## Sc4AgNi2Zn (space group R-3m, no. 166)
PBEsol+DMFT results
long-time d-shell moment in the paramagnet (maximum over sites): 0.080 Bohr magnetons
maximum instantaneous local moment of a d shell: 1.018 Bohr magnetons
mass enhancement m*/m: 1.113

## Pu (space group Fddd), +3.6% biaxial strain in the (010) plane, other dimensions held
DFT-PBEsol results
lowest zone-center optical phonon frequency (negative if imaginary): 121.1 1/cm

## Bi2WO6 (space group C2/m, no. 12), -4.5% uniaxial strain along [010]
DFT-HSE06 results
computed VBM–CBM gap: 3.16 eV

## Sc2ZrNiCu2Ga3 (space group Ima2, no. 46)
DFT-PBEsol results
density of states N(E) averaged over approximately E_F ± 0.4 eV: 0.515 states/eV per atom
relative energy vs. Amm2 ordering: -1.841 meV atom⁻¹

## CaMoO4 (space group I41/a), at 16 GPa
TASK results
effective mass of electrons: 3.63 mₑ

## Sc5Ni4Ga (space group P4/mmm, no. 123)
PET-OMat-S (machine-learned potential) results
remark: without LO-TO splitting
highest phonon wavenumber at q = 0 (without LO–TO splitting): 263 1/cm

## La2TaNbO8 (space group P2, no. 3), +0.75% shear strain between [100] and [010]
evGW0@PBEsol results
computed lowest direct bandgap: 6.052 eV

## ZnTe (space group P4/nmm, no. 129)
DFT-HSE06 results
computed lowest direct bandgap: 1.133 eV
experimental value: ZnTe (cubic, F-43m): band gap = 2.26 eV (300 K)

## TiNi2Si6 (space group Immm, no. 71), +2% biaxial strain in the (010) plane, other dimensions held
DFT-r2SCAN results
density of states N(E) averaged over approximately E_F ± 0.2 eV: 0.448 states/eV per atom
strain-induced change in total energy: 9.469 meV atom⁻¹
average in-plane normal stress (+ tensile, − compressive): 5.199 GPa

## Sn2H2Cl4 (space group P21/c, no. 14)
DFT (LDA) results
remark: doubtful: it relaxed to a cell whose proportions differ from the given one's by over 8%
m_h* (harmonic average over directions): 1.499 mₑ

## Pd2MnGa (space group Fm-3m, no. 225), on the lattice of Co2MnGa
PBEsol+DMFT results
long-time d-shell moment in the paramagnet (maximum over sites): 3.481 Bohr magnetons
maximum instantaneous local moment of a d shell: 3.632 Bohr magnetons

## CuAgSbO3 (space group Pc, no. 7)
PBEsol+U+D3(BJ) results
m_h* (harmonic average over directions): 2.885 mₑ